Computed values

We ran DFT (PBEsol) on K₂HgSe in Fm3̄m and found that its εs is 19.3.
We ran DFT (PBEsol) on ordered In₀.₂Sc₀.₂Al₀.₆N in R3m (+1.2% uniaxial strain along [0001]) and found that its εs is 10.8.
We ran DFT (PBEsol) on Sr₂PdSe in R3̄m (remark: doubtful) and found that its εs is 18.3.
We ran r²SCAN+D3(BJ)-ATM on AgCd₂InS₄ in I4̄2m (remark: doubtful) and found that its εs is 9.2.